Calculated properties

When KCl2 [I4/mmm, tetragonal] is calculated with r2SCAN, the lowest ω_opt(Γ) (< 0 if imaginary) is 36.56 cm^-1, the mean high-frequency relative permittivity is 2.848, the directionally averaged long-wavelength refractive index is 1.688 and the optical birefringence (extraordinary minus ordinary) is 0.644.

We ran PBEsol on ZrYN2 [P4/mmm, tetragonal] (remark: without LO-TO splitting) and found that its maximum zone-center phonon frequency (no LO-TO splitting) is 523 cm^-1.

We ran PBEsol on Y2SSe2 [Immm, orthorhombic] and found that its hole effective mass mh* harmonically averaged over directions is 0.386 mₑ, its VRH shear modulus G is 26.05 GPa, its Young's modulus (Voigt–Reuss–Hill average) is 66.08 GPa, its νH is 0.268 and its longitudinal wave velocity of the polycrystalline aggregate is 4.249 km/s.

We ran r2SCAN on Ga4HgP4Se [R3m, rhombohedral] (remark: without LO-TO splitting) and found that its maximum zone-center phonon frequency (no LO-TO splitting) is 378 cm^-1.